Relaxed structures from a DFT study of F on S's site in free-standing monolayer SnS (puckered)

They can include metastable forms and reference structures, such as a clean host or a free molecule. Learned potentials proposed many of the starting structures, and made any amorphous part.

A slab (FS49Sn50, charge +1), relaxed in rev-vdW-DF2:
100
Lattice="20.2639 0 0 0 21.2164 0 0 0 19" pbc="T T F"
Sn 0.031 0.105 7.909
Sn 20.248 4.36 7.929
Sn 4.085 0.039 7.963
Sn 8.12 0.037 8.039
Sn 16.201 0.09 8.048
Sn 4.082 4.324 7.99
Sn 8.113 4.297 8.034
Sn 16.179 4.317 8.045
Sn 4.048 8.562 8.048
Sn 20.261 8.576 8.039
Sn 20.254 17.007 8.045
Sn 12.154 0.04 8.059
Sn 12.13 4.315 8.053
Sn 8.082 8.543 8.113
Sn 12.158 8.54 8.129
Sn 16.21 8.566 8.069
Sn 4.058 12.791 8.088
Sn 8.116 12.784 8.138
Sn 12.159 12.783 8.141
Sn 16.204 12.798 8.105
Sn 20.26 12.783 8.071
Sn 4.054 17.015 8.075
Sn 8.117 17.021 8.099
Sn 12.166 17.043 8.119
Sn 16.219 17.043 8.112
S 2.009 2.526 8.214
S 18.287 2.479 8.315
S 6.092 2.509 8.385
S 14.155 2.535 8.434
S 2.039 6.768 8.394
S 18.218 6.772 8.413
S 2.012 19.495 8.352
S 6.081 19.469 8.433
S 10.128 2.503 8.45
S 6.046 6.718 8.458
S 14.236 6.687 8.465
S 10.119 6.773 8.481
S 10.157 10.94 8.509
S 2.026 10.986 8.458
S 6.099 11.004 8.494
S 14.164 10.993 8.51
S 18.231 10.987 8.465
S 2.025 15.228 8.452
S 6.076 15.22 8.498
S 10.142 15.243 8.522
S 18.222 15.217 8.47
S 14.221 15.259 8.52
S 10.136 19.451 8.463
S 14.198 19.484 8.474
S 18.296 19.584 8.451
F 0.222 0.534 10.006
S 4.029 0.431 10.525
S 0.005 4.667 10.51
S 8.095 0.373 10.608
S 12.139 0.376 10.63
S 16.189 0.472 10.614
S 3.949 4.504 10.59
S 8.078 4.615 10.615
S 12.138 4.648 10.635
S 0.001 8.849 10.618
S 4.047 8.863 10.626
S 16.217 8.864 10.648
S 0.003 13.105 10.645
S 20.261 17.351 10.608
S 16.334 4.496 10.65
S 8.072 8.836 10.696
S 12.204 8.793 10.715
S 4.044 13.105 10.662
S 8.127 13.096 10.715
S 12.164 13.122 10.716
S 16.216 13.097 10.682
S 4 17.408 10.651
S 8.08 17.372 10.669
S 12.179 17.378 10.691
S 16.283 17.437 10.691
Sn 1.998 2.208 10.755
Sn 18.111 2.368 10.876
Sn 2.02 19.176 10.921
Sn 6.07 2.188 10.962
Sn 10.104 2.164 11.019
Sn 14.125 2.201 11.012
Sn 2.006 6.431 10.964
Sn 6.039 6.368 11.012
Sn 10.089 6.414 11.05
Sn 14.12 6.446 11.02
Sn 18.277 6.457 10.982
Sn 2.025 10.658 11.029
Sn 18.242 10.663 11.036
Sn 2.014 14.909 11.031
Sn 18.252 14.902 11.044
Sn 6.079 19.184 11.012
Sn 10.126 19.159 11.044
Sn 14.18 19.2 11.048
Sn 18.265 19.176 11.002
Sn 10.115 10.614 11.071
Sn 6.046 10.657 11.063
Sn 14.213 10.658 11.077
Sn 6.085 14.882 11.064
Sn 10.141 14.922 11.091
Sn 14.189 14.894 11.085

A slab (FS49Sn50, net moment 1 μB), relaxed in rev-vdW-DF2:
100
Lattice="20.2639 0 0 0 21.2164 0 0 0 19" pbc="T T F"
Sn 20.235 0.078 7.922
Sn 16.173 0.036 7.996
Sn 4.068 0.066 8.048
Sn 0.008 4.315 7.969
Sn 0.003 16.979 8.03
Sn 8.111 0.048 8.089
Sn 12.137 0.048 8.076
Sn 4.081 4.309 8.091
Sn 8.114 4.307 8.098
Sn 12.153 4.299 8.086
Sn 16.179 4.312 8.056
Sn -0.001 8.549 8.056
Sn 4.061 8.547 8.088
Sn 8.129 8.54 8.143
Sn 12.137 8.538 8.136
Sn 16.201 8.542 8.078
Sn -0.001 12.766 8.073
Sn 4.08 12.776 8.102
Sn 8.101 12.791 8.148
Sn 12.149 12.789 8.143
Sn 16.179 12.77 8.089
Sn 4.047 17.04 8.113
Sn 8.106 17.034 8.125
Sn 12.139 17.02 8.111
Sn 16.202 17.019 8.081
S 1.987 2.459 8.328
S 18.255 2.491 8.271
S 18.247 19.47 8.321
S 14.178 2.481 8.421
S 2.035 6.745 8.424
S 18.229 6.742 8.413
S 2.034 10.975 8.45
S 18.227 10.972 8.445
S 2.043 15.199 8.438
S 18.223 15.205 8.426
S 1.977 19.527 8.385
S 14.173 19.457 8.436
S 6.086 2.491 8.45
S 10.13 2.49 8.469
S 6.044 6.69 8.473
S 10.134 6.701 8.494
S 14.202 6.706 8.471
S 10.112 10.935 8.503
S 6.099 10.958 8.495
S 14.158 10.963 8.484
S 6.053 15.233 8.498
S 10.122 15.217 8.51
S 14.18 15.207 8.481
S 10.125 19.441 8.47
S 6.073 19.464 8.465
F 20.094 0.415 10.031
S 20.261 4.617 10.549
S 4.041 0.397 10.617
S 12.164 0.36 10.643
S 16.242 0.375 10.561
S 16.317 4.489 10.649
S 20.26 8.841 10.629
S 20.258 13.098 10.639
S 20.262 17.318 10.589
S 8.108 0.361 10.657
S 3.923 4.476 10.688
S 8.094 4.609 10.676
S 12.186 4.591 10.664
S 4.038 8.849 10.662
S 8.073 8.788 10.723
S 12.172 8.814 10.713
S 16.218 8.847 10.65
S 4.049 13.079 10.674
S 8.088 13.113 10.719
S 12.153 13.096 10.715
S 16.21 13.08 10.66
S 3.965 17.419 10.684
S 8.085 17.356 10.693
S 12.176 17.353 10.678
S 16.273 17.397 10.651
Sn 18.28 2.187 10.816
Sn 2.067 2.274 10.884
Sn 1.958 19.21 10.945
Sn 18.28 19.207 10.893
Sn 6.081 2.166 11.021
Sn 10.144 2.151 11.033
Sn 14.215 2.159 10.99
Sn 1.984 6.434 10.99
Sn 6.078 6.402 11.027
Sn 14.226 6.367 11.023
Sn 18.266 6.419 10.979
Sn 2.015 10.668 11.018
Sn 18.24 10.665 11.013
Sn 2.012 14.913 11.01
Sn 14.195 14.891 11.047
Sn 18.239 14.916 11
Sn 10.133 19.141 11.045
Sn 6.059 19.176 11.036
Sn 14.202 19.166 11.01
Sn 10.149 6.382 11.062
Sn 6.049 10.641 11.061
Sn 10.131 10.605 11.064
Sn 14.208 10.642 11.051
Sn 6.054 14.898 11.063
Sn 10.125 14.902 11.078

A slab (FS49Sn50, charge -1), relaxed in r2SCAN+rVV10:
100
Lattice="19.7938 0 0 0 21.7673 0 0 0 19" pbc="T T F"
Sn 0.274 21.137 7.643
S 1.896 2.91 8.041
Sn 19.71 4.544 7.959
Sn 3.939 4.497 8.103
Sn 4.005 17.245 8.225
Sn 3.844 21.563 8.166
Sn 7.878 0.002 8.275
Sn 7.862 4.287 8.256
Sn 11.896 4.309 8.326
Sn 15.877 4.32 8.328
Sn 7.947 8.745 8.33
Sn 3.966 8.776 8.294
Sn 15.755 8.775 8.336
Sn 19.749 8.818 8.309
Sn 3.977 13.061 8.319
Sn 7.964 13.052 8.334
Sn 7.947 17.339 8.286
Sn 11.92 21.741 8.287
Sn 15.977 0.049 8.382
Sn 11.858 8.675 8.361
Sn 11.887 13.061 8.368
Sn 15.799 13.094 8.398
Sn 19.767 13.097 8.361
Sn 19.791 17.352 8.375
Sn 11.911 17.481 8.357
Sn 15.886 17.46 8.367
S 5.797 2.58 8.522
S 9.865 2.587 8.682
S 13.9 2.592 8.742
S 17.929 2.644 8.682
S 9.866 6.928 8.73
S 1.942 7.038 8.664
S 5.955 7.047 8.707
S 17.755 7.107 8.724
S 5.955 11.314 8.745
S 6.067 15.496 8.697
S 1.972 15.583 8.734
S 2.092 19.597 8.722
S 5.873 20.016 8.677
S 9.875 20.049 8.694
S 13.915 20.029 8.702
S 13.852 6.942 8.751
S 1.97 11.347 8.762
S 9.973 11.285 8.782
S 13.829 11.324 8.826
S 17.775 11.344 8.79
S 17.788 15.614 8.815
S 9.929 15.684 8.759
S 13.89 15.745 8.774
S 18.004 20.093 8.823
Sn 0.987 1.222 9.799
S 3.407 0.559 10.565
S 19.759 4.88 10.572
S 3.914 4.78 10.675
S 4.115 17.568 10.735
S 11.866 0.423 10.803
S 7.767 0.481 10.772
S 7.817 4.691 10.787
S 11.85 4.749 10.847
S 15.879 4.783 10.842
S 3.946 9.149 10.829
S 19.785 9.183 10.847
S 3.986 13.489 10.843
S 7.909 17.875 10.801
S 15.92 0.403 10.872
S 11.865 9.065 10.893
S 7.931 9.159 10.865
S 15.802 9.155 10.882
S 7.994 13.421 10.855
S 15.796 13.507 10.923
S 19.789 13.498 10.892
S 11.905 13.56 10.887
S 0.022 17.745 10.914
S 11.891 17.933 10.862
S 15.927 17.937 10.867
Sn 5.598 2.198 11.029
Sn 9.819 2.121 11.208
Sn 18.519 2.557 11.186
Sn 9.842 6.438 11.238
Sn 2.006 6.536 11.169
Sn 5.884 6.476 11.204
Sn 17.79 6.579 11.224
Sn 5.954 15.252 11.246
Sn 5.876 19.467 11.187
Sn 9.915 19.644 11.225
Sn 13.99 19.71 11.247
F 0.342 20.968 11.206
Sn 13.975 2.072 11.268
Sn 13.849 6.479 11.269
Sn 13.807 10.844 11.34
Sn 1.98 10.906 11.282
Sn 5.951 10.894 11.271
Sn 9.906 10.874 11.305
Sn 17.789 10.9 11.307
Sn 2.007 15.24 11.282
Sn 9.899 15.229 11.287
Sn 17.803 15.246 11.34
Sn 13.87 15.322 11.301
Sn 1.982 19.528 11.336
Sn 18.023 19.7 11.357

A slab (FS49Sn50, charge -1), relaxed in rev-vdW-DF2:
100
Lattice="20.2639 0 0 0 21.2164 0 0 0 19" pbc="T T F"
Sn 0.25 20.66 7.639
S 1.951 2.801 8.015
Sn 20.216 4.472 7.962
Sn 4.014 4.418 8.107
Sn 4.079 8.59 8.232
Sn 4.076 12.759 8.245
Sn 4.077 16.899 8.179
Sn 3.929 21.162 8.192
Sn 12.22 0.031 8.301
Sn 8.074 0.077 8.283
Sn 8.056 4.228 8.267
Sn 12.195 4.255 8.322
Sn 16.289 4.252 8.331
Sn 8.139 8.546 8.263
Sn 12.142 8.488 8.305
Sn 16.132 8.585 8.263
Sn 20.214 8.627 8.254
Sn 8.147 12.782 8.266
Sn 12.156 12.794 8.289
Sn 16.172 12.819 8.323
Sn 20.241 12.796 8.283
Sn 0.018 16.944 8.322
Sn 8.118 16.998 8.26
Sn 12.196 17.117 8.325
Sn 16.26 17.054 8.317
Sn 16.392 0.11 8.406
S 5.929 2.415 8.477
S 10.104 2.466 8.626
S 10.103 6.653 8.624
S 1.992 6.787 8.57
S 6.118 6.803 8.613
S 18.153 6.875 8.639
S 6.096 10.948 8.616
S 2.024 10.982 8.634
S 2.038 15.127 8.639
S 6.174 15.099 8.609
S 10.109 15.259 8.639
S 5.968 19.509 8.605
S 10.127 19.483 8.626
S 14.238 19.452 8.646
S 14.25 2.462 8.683
S 18.359 2.488 8.678
S 14.185 6.688 8.654
S 10.207 10.959 8.651
S 14.121 10.994 8.688
S 18.2 10.993 8.655
S 18.207 15.139 8.701
S 14.23 15.289 8.656
S 2.089 19.086 8.701
S 18.445 19.517 8.794
Sn 0.977 1.222 9.873
S 20.208 4.773 10.596
S 3.441 0.517 10.656
S 4.035 4.626 10.708
S 4.18 17.125 10.734
S 7.996 0.387 10.828
S 7.993 4.507 10.83
S 4.044 8.85 10.801
S 8.141 8.87 10.83
S 16.154 8.898 10.84
S 20.254 8.891 10.823
S 8.164 13.026 10.824
S 4.089 13.057 10.809
S 12.167 13.188 10.848
S 8.05 17.403 10.823
S 16.262 0.303 10.942
S 12.164 0.36 10.859
S 12.143 4.58 10.878
S 16.265 4.611 10.88
S 12.135 8.775 10.867
S 0.003 13.076 10.853
S 16.162 13.081 10.888
S 0.022 17.178 10.906
S 12.144 17.366 10.876
S 16.305 17.375 10.868
Sn 5.746 2.206 11.025
Sn 2.072 6.457 11.126
Sn 10.062 2.118 11.193
Sn 14.309 2.095 11.249
Sn 18.878 2.524 11.218
Sn 10.097 6.342 11.184
Sn 6.033 6.383 11.166
Sn 14.189 6.379 11.221
Sn 18.21 6.502 11.194
Sn 14.128 10.646 11.246
Sn 2.03 10.672 11.198
Sn 6.115 10.669 11.184
Sn 10.133 10.66 11.217
Sn 18.205 10.689 11.216
Sn 2.062 14.865 11.218
Sn 6.088 14.896 11.186
Sn 10.151 14.927 11.205
Sn 14.203 14.994 11.223
Sn 6.025 19.079 11.15
Sn 10.155 19.197 11.192
Sn 14.35 19.244 11.222
Sn 18.227 14.891 11.265
Sn 2.044 19.031 11.341
F 0.27 20.426 11.308
Sn 18.47 19.176 11.361

A slab (FS49Sn50, charge -2, net moment 1 μB), relaxed in rev-vdW-DF2:
100
Lattice="20.2639 0 0 0 21.2164 0 0 0 19" pbc="T T F"
Sn 0.159 20.803 7.671
Sn 20.232 4.363 7.825
S 1.929 2.644 8.025
Sn 3.977 4.273 8.016
Sn 16.25 4.264 8
Sn 4.062 8.522 8.046
Sn 8.101 8.511 8.048
Sn 12.12 8.516 8.019
Sn 16.149 8.584 8.004
Sn 20.238 8.567 8.032
Sn 8.104 12.783 8.045
Sn 12.132 12.796 8.031
Sn 8.075 0.018 8.092
Sn 12.227 0.022 8.099
Sn 8.031 4.191 8.084
Sn 12.183 4.236 8.069
Sn 4.063 12.784 8.071
Sn 16.188 12.797 8.058
Sn 20.261 12.794 8.081
Sn 4.029 16.978 8.062
Sn 8.108 17.015 8.073
Sn 16.254 17.018 8.108
Sn 12.186 17.052 8.074
Sn 16.398 0.052 8.193
Sn 0.013 17.003 8.167
Sn 3.963 21.172 8.239
S 5.989 2.376 8.432
S 10.122 2.451 8.42
S 14.235 2.451 8.424
S 18.282 2.526 8.425
S 6.091 6.744 8.425
S 10.106 6.681 8.376
S 14.158 6.741 8.374
S 2.017 6.751 8.394
S 18.172 6.838 8.38
S 2.033 10.983 8.432
S 6.088 10.973 8.419
S 10.14 10.973 8.396
S 14.143 10.989 8.403
S 18.227 10.989 8.416
S 6.118 15.167 8.438
S 10.16 15.234 8.403
S 14.212 15.228 8.409
S 6.049 19.423 8.435
S 10.156 19.454 8.433
S 18.221 15.15 8.494
S 2.031 15.157 8.491
S 14.265 19.463 8.46
S 2.033 19.163 8.66
S 18.389 19.433 8.692
Sn 0.879 1.178 10.034
S 20.195 4.696 10.433
S 12.198 0.368 10.649
S 4.015 4.565 10.596
S 8.071 4.559 10.626
S 12.155 4.599 10.614
S 16.218 4.635 10.552
S 4.056 8.847 10.608
S 12.127 8.828 10.576
S 8.125 8.856 10.606
S 16.159 8.892 10.571
S 20.248 8.872 10.594
S 4.086 13.064 10.634
S 8.144 13.074 10.6
S 12.151 13.118 10.583
S 16.166 13.052 10.621
S 4.136 17.197 10.627
S 8.125 17.322 10.618
S 12.193 17.344 10.633
S 8.097 0.328 10.65
S 16.332 0.405 10.723
S -0.002 13.063 10.652
S 16.21 17.266 10.659
S 4.012 0.187 10.773
S 20.244 17.144 10.768
Sn 10.102 6.377 10.941
Sn 14.187 6.41 10.935
Sn 18.233 6.446 10.935
Sn 5.921 2.051 11.004
Sn 10.131 2.127 10.984
Sn 14.31 2.139 10.998
Sn 18.525 2.401 11.01
Sn 2.023 6.343 10.952
Sn 6.012 6.327 10.98
Sn 2.027 10.638 10.988
Sn 6.093 10.642 10.98
Sn 10.124 10.666 10.961
Sn 14.132 10.667 10.964
Sn 18.204 10.655 10.975
Sn 6.082 14.93 11.004
Sn 10.121 14.913 10.97
Sn 14.193 14.934 10.98
Sn 10.121 19.123 10.991
Sn 14.269 19.128 11.013
Sn 5.979 19.18 11.018
Sn 2.044 14.845 11.054
Sn 18.212 14.858 11.052
Sn 1.978 18.966 11.267
Sn 18.392 19.11 11.262
F 0.072 20.33 11.329
